triclinic CoGa5O9 (P-1, no. 2) was studied in hybrid DFT (HSE06), where its calculated least direct gap equals 4.24 eV. Within DFT (r2SCAN), Ti2Co2GeTe (P-4m2) is found to have a net moment of 0.00 μB/atom. Within r²SCAN+rVV10, LiPtIn2 (Fm-3m) is found to have a shear modulus of 38 GPa and a Young's modulus of 101 GPa. Within HSEsol, orthorhombic Tl2Ag7Zn16Al7Te32 (Cmm2, no. 35) is found to have a calculated band gap of 0.91 eV.